Calculations on a surface Hf atom (bonded to 6 O, and to Cl of the adsorbate; 1.3 Å below the adsorbate-free surface's top heavy atom) beside reacted SiH3Cl (split into SiH3 (on O) and Cl (on Hf)) on amorphous HfO2 with 6.7 OH per nm² (coverage 0.84 per nm²) with r²SCAN ΔSCF on r²SCAN+rVV10 geometries (remark: its lab check passed, but had no case like this; one small patch, and a learned potential made the glass; other products may be lower; less sure for a transition metal in a compound) yield a ΔE_B(Hf 4f7/2) relative to the substrate line of 0.89 eV, a ΔBE_initial(Hf 4f7/2) vs. substrate peak of 0.68 eV and a Hf 4f7/2 XPS shift due to final-state effects, measured from the substrate's own peak of 0.21 eV.